A (110)-oriented surface of TiCu₂Ga (#225) (4.2 Å thick film) was studied in DFT (r2SCAN), where its N(E) within ~0.2 eV of E_F equals 0.849 states/eV per atom.
Within r2SCAN+D3(BJ)-ATM, CaZnSn (F-43m) is found to have a N(E) within ~0.2 eV of E_F of 0.109 states/eV per atom.
Within DFT (r2SCAN), the (100) surface of NbVB (I4/mmm) (9.9 Å film) is found to have a N(E) within ~0.2 eV of E_F of 0.635 states/eV per atom.
A (010)-oriented surface of ordered Rb₀.₅K₀.₅N₂ (#12) (6.7 Å thick film) was studied in hybrid DFT (HSE06), where its N(E) within ~0.2 eV of E_F equals 0.579 states/eV per atom.
Within MS-B86bl, a (101)-oriented surface of Au₅Ag₄Ge (#123) (11.4 Å thick film) is found to have a N(E) within ~0.2 eV of E_F of 0.319 states/eV per atom.
A thin film exposing the (10-10) face of CrIr₅ (thickness ≈ 12 Å, indexed as {11-20} in the underlying hexagonal cell) was studied in DFT-PBEsol, where its N(E) within ~0.2 eV of E_F equals 1.250 states/eV per atom.
Y5P4Sb (R-3m) was studied in DFT (r2SCAN), where its N(E) within ~0.2 eV of E_F equals 0.136 states/eV per atom.
Within HISS, TbPo (#225) is found to have a N(E) within ~0.2 eV of E_F of 0.542 states/eV per atom, a spin polarisation near the Fermi level of 16.83 % and a highest spin moment of any atom of 6.147 μ_B.
MgY2 (P4/mmm) was studied in WC, where its N(E) within ~0.2 eV of E_F equals 1.387 states/eV per atom.
Ir₅Pt (#123) was studied in DFT (r2SCAN), where its N(E) within ~0.2 eV of E_F equals 0.977 states/eV per atom.
A (10-10)-oriented surface of HfZr₂Ru₃ (#164) (3.9 Å thick film) was studied in DFT (r2SCAN), where its N(E) within ~0.2 eV of E_F equals 0.924 states/eV per atom.
Within DFT (r2SCAN), the (110) surface of Y6AsN2S2 (C2/m) (15.9 Å film) is found to have a N(E) within ~0.2 eV of E_F of 0.422 states/eV per atom.
The (110) surface of ScNiCu (I4mm) (4.5 Å film) was studied in hybrid DFT (HSE06) (remark: doubtful), where its N(E) within ~0.2 eV of E_F equals 0.294 states/eV per atom.
Within r2SCAN+D3(BJ)-ATM, a (110)-oriented surface of ordered Sr₂.₅Ca₀.₅Zn₂ (#123) (8.2 Å thick film) is found to have a N(E) within ~0.2 eV of E_F of 0.873 states/eV per atom.
A (11-20)-oriented surface of BaLa₂Co (#164) (10.1 Å thick film) was studied in AM05, where its N(E) within ~0.2 eV of E_F equals 1.207 states/eV per atom.
A (100)-oriented surface of NiSbAs (#31) (9.3 Å thick film) was studied in SCAN+rVV10, where its N(E) within ~0.2 eV of E_F equals 0.432 states/eV per atom.
A (101)-oriented surface of Zr₄NbGa₃ (#140) (11.7 Å thick film) was studied in hybrid DFT (HSE06), where its N(E) within ~0.2 eV of E_F equals 0.741 states/eV per atom.
A (110)-oriented surface of Fe₂Pd₃Au (#123) (7.7 Å thick film) was studied in TASK, where its N(E) within ~0.2 eV of E_F equals 0.615 states/eV per atom and its highest spin moment of any atom equals 3.552 μ_B.
A (10-10)-oriented surface of MoVC₂ (#164) (5.0 Å thick film) was studied in HLE17, where its N(E) within ~0.2 eV of E_F equals 0.519 states/eV per atom.
LaSc₂In₃ (#123) was studied in LDA (VWN), where its N(E) within ~0.2 eV of E_F equals 0.681 states/eV per atom.
AlB2 (P6/mmm) was studied in hybrid DFT (HSE06), where its N(E) within ~0.2 eV of E_F equals 0.109 states/eV per atom.
A (0001)-oriented surface of CrPt₃ (#194) (11.2 Å thick film) was studied in DFT-PBEsol, where its N(E) within ~0.2 eV of E_F equals 1.441 states/eV per atom, its spin polarisation near the Fermi level equals 43.66 % and its highest spin moment of any atom equals 2.979 μ_B.
The (100) surface of VPd (Pnma) (9.2 Å film) was studied in hybrid DFT (HSE06), where its N(E) within ~0.2 eV of E_F equals 0.404 states/eV per atom, its spin polarisation near the Fermi level equals -27.52 % and its highest spin moment of any atom equals 2.573 μ_B.
Within v2-sregTM, the (10-10) surface of Hf2GaN (P63/mmc) (13.8 Å film) is found to have a N(E) within ~0.2 eV of E_F of 0.505 states/eV per atom.